Simulation summary

compound & symmetry & theory & result \\
\hline
Na2NbF6 & P42/mnm & PBE & formation energy -2.95 eV per atom \\
Sn$_3$Ni$_2$Sr$_{12}$ & I4/mmm, no. 139 & r2SCAN & largest atomic moment 0.22 μB; magnetisation 0.01 T; size of the spin polarisation at Fermi level 21 %; lead of parallel spins over the best other order 0.0 meV per magnetic atom \\
Mn$_7$Sb$_8$ & P$\bar{3}$m1, no. 164 & r2SCAN+rVV10 & formation energy -0.20 eV per atom \\
germylrubidium (RbGeH$_3$) & Pnma, no. 62 & r2SCAN+rVV10 & density 2.98 g/cm³; cohesive energy 2.58 eV/atom \\
W$_2$CrO$_6$ & P4$_2$/mnm, no. 136 & r2SCAN+U & largest atomic moment 2.55 μB; magnetisation 0.70 T; lead of parallel spins over the best other order 14.3 meV per magnetic atom \\
NaGaSe2S2 & P1 & r2SCAN+rVV10 & density 3.63 g/cm³; cohesive energy 3.19 eV/atom \\
AgKF$_2$ & R$\bar{3}$m, no. 166 & HSE06 & calculated band gap 3.74 eV \\
MnRb$_2$Br$_4$ & I4/mmm, no. 139 & r2SCAN+U & largest atomic moment 4.53 μB; magnetisation 0.00 T; lead of parallel spins over the best other order -26 meV per magnetic atom \\